the gas-phase oxidative addition IrCp(CO) + NH3 → IrH(NH2)Cp(CO) was studied in PW6B95-D3(BJ)//ωB97X-D3(BJ) (remark: the same calculation in ωB97M-V missed its lab check on activation energies; strong spin-orbit coupling is left out), where its activation enthalpy at 298 K relative to the separated reactants on the singlet surface equals -43.4 kJ mol⁻¹.

gaseous Ti(MeCp)Cl3 (name: trichloro(methylcyclopentadienyl)titanium) was studied in ωB97X-D3(BJ), where its ZPVE equals 3.225 eV.

Within harmonic transition-state theory on r²SCAN+rVV10//rev-vdW-DF2, surface decomposition of MoOBr3* to MoBr3* + O* on the Si termination of Mo3Si(110) (remark: the same calculation in rev-vdW-DF2 missed its lab check on barriers) is found to have a decadic logarithm of the forward rate coefficient in s⁻¹ at 200 °C of 4.2, a decadic logarithm of the forward rate coefficient in s⁻¹ at 300 °C of 5.8, a decadic logarithm of the forward rate coefficient in s⁻¹ at 400 °C of 6.9 and a log10 of the reverse rate constant in s⁻¹ at 300 °C, per site at unit coverages of 4.6.

Within r²SCAN-D4//ωB97X-D3(BJ), gaseous IrH (name: iridium monohydride) (remark: not checked against measurements; includes a large, rough spin-orbit shift) is found to have a vertical electron affinity of 1.29 eV, an adiabatic electron affinity (EA_a) of 1.30 eV and a vertical detachment energy (VDE) of the anion of 1.30 eV.

CH2C* → CH2* + C* on Mo(111) was studied in RPBE//rev-vdW-DF2, where its activation barrier relative to the adsorbed reactant equals 0.97 eV.

An In atom (with a share of the trapped electrons; neighbours O at 2.11, 2.23, 2.27 and 2.43 Å; nearest metal In at 2.82 Å; 4.17 Å from the defect) at interstitial H (charge -1; as a hydroxyl; nearest metals In at 2.4 Å, In at 2.6 Å, In at 2.6 Å, Ga at 2.7 Å and In at 3.0 Å) in amorphous InGaZnO_x (In/Ga/Zn molar ratio 5/1/3) was studied in LAK on r²SCAN geometries (remark: such values missed their lab check, which had only other elements; a learned potential made the glass; the structure isn't a minimum in HSE06; it may ionize in a larger cell; metals trap two of the electrons, and in HSE06 such forms are almost never as stable as charge +1), where its quadrupole coupling constant C_Q of ¹¹⁵In equals -314 MHz and its asymmetry η_Q of the quadrupole coupling tensor equals 0.18.

A Re dopant on a Si site in α-quartz silicon dioxide (spin-polarized, total moment 1 μB at charge state +2 and 2 μB at charge state +1) was studied in HISS (remark: such values missed their lab check), where its photoluminescence linewidth at 0 K for recombination of a conduction-band electron with the defect in charge state +2 equals 0.66 eV.

the aqueous cleavage of the Ga-O bond of Ga(OH)F(H2O)-OGa(OH)2(H2O) (a cluster model of Ga2O3) by F⁻ (3 further explicit waters, etchant at 1 mol/L, a path on which the metal first binds the new group) was studied in ωB97M-V/C-PCM//B3LYP-D4 (remark: this method missed its lab check; includes the metal's uptake of water; the metal may hold too few waters; forms with a further bridge, which can be much lower, were left out), where its G_rel of the reactant complex (RC) at 25 °C, with the infinitely separated reactants set to zero equals -17.0 kJ mol⁻¹, its Gibbs energy of activation for TS1 measured from the separated reactants (Ga-F formation and H transfer, 25 °C) equals -16.3 kJ mol⁻¹, its relative Gibbs energy ΔG of the intermediate (bond uncleaved, incoming non-water group bound to the metal, 25 °C, separated reactants as zero) equals -43.1 kJ mol⁻¹, its ΔG of TS2 vs. separated reactants (Ga–O cleavage, 25 °C) equals -23.9 kJ mol⁻¹ and its ΔG(separated reactants → product complex) at 25 °C equals -29.5 kJ mol⁻¹.

an additional Cl atom in a-Ta2N (in one cell, at the most stable site, with nearby atoms Ta 2.51, Ta 2.56, Ta 2.67, Ta 2.68, Ta 2.78, N 2.79 Å away) was studied in DFT (r2SCAN) (remark: a most stable site has a host atom moved to another place, and a lower one may have been missed; a learned potential made the glass), where its Cl vib. freq. (lowest of 3, fixed host) equals 191 1/cm, its median of the three chlorine vibration frequencies in the frozen-host approximation equals 240 1/cm and its vibration frequency of the stiffest of the three chlorine modes in a static host equals 262 1/cm.

the gas-phase reaction Al(N(CH3)2)3 → AlH(N(CH3)2)2 + CH3NCH2 was studied in transition-state theory on ωB97M-V//PBE0-D3(BJ) with Lindemann falloff (remark: this method missed its lab check on main-group rates), where its log10 of the pressure-dependent rate constant in s⁻¹ at 300 °C and 100 Pa of N2 equals -2.9.

Li on Hf's site in monoclinic HfO2 (P21/c) (net spin 1 μB at charge -2 and 0 μB at charge -3) was studied in DFT (r2SCAN) (remark: one charge is never the lowest (negative U); from an extrapolated curve; such values missed their lab check), where its reorganization energy in charge state -2, from the optimized geometry of charge state -3 equals 0.76 eV and its mean number of phonons emitted (Huang–Rhys factor) on relaxing in charge state -2 from the charge -3 geometry equals 21.

gaseous LaCl2 (name: lanthanum dichloride) was studied in ωB97X-D3(BJ), where its La–Cl distance (center to ligand) equals 2.565 Å and its angle between two La–Cl bonds equals 116 deg.